Simulation summary

When Rb4LiNp3O12 (space group I4/mmm) is calculated with r²SCAN+U, the largest sphere-integrated spin magnetic moment is 0.92 Bohr magnetons, the average spin splitting in the highest 1 eV of occupied states is 0.021 eV, the average spin splitting within 1 eV above the conduction band minimum is 0.015 eV and the ΔE (lowest non-altermagnetic order minus lowest altermagnetic order) is 0.1 meV per magnetic atom.
We ran r2SCAN on Sc3ZnN (space group Cmmm, no. 65) and found that its absorption cross section per unit volume of a small sphere in water from 400 to 700 nm is 18 μm²/μm³ and its absorption cross section per unit volume of a small sphere in water from 700 to 1350 nm is 6.2 μm²/μm³.
When Ba2AlSnSe5 (space group Cmc21, no. 36) is calculated with r²SCAN+rVV10, the mean Bader charge on barium atoms is 1.45 e, the mean Bader charge on aluminum atoms is 2.19 e, the mean Bader charge on tin atoms is 1.12 e and the mean Bader charge on selenium atoms is -1.24 e.
We ran r2SCAN on TaNb2Pd8 (space group C2/m, no. 12) and found that its intraband plasma frequency is 2.88 eV, its Fermi velocity vF (rms) is 2.65 ×10⁵ m/s, its figure of merit ρ0λ is 17.5 ×10⁻¹⁶ Ω m², its ħω_p,min is 2.32 eV, its maximum plasma frequency is 3.38 eV and its product of resistivity and electron mean free path along the most favourable axis is 12.0 ×10⁻¹⁶ Ω m².